Simulation summary

Compound & Symmetry & Case & Theory & Remark & Substitutional energy [eV] \\
\hline
BaTi2HfO6 & Pmn21 & Rb substituting for Ba, 1 in 4 & DFT (r2SCAN) & - & 1.83 \\
Cu17In2 & R-3m & Ni(Cu) (14-fold site), 1/34 substitution & BEEF-vdW & doubtful: it includes the strain energy of another functional's geometry & 0.02 \\